Simulation summary

[r²SCANh] monoclinic Cs7Li4O16Ta4Tl in #6: formation energy = -2.45 eV/atom
[r2SCAN] MgBe2V2O8 in P-3: formation energy = -2.76 eV/atom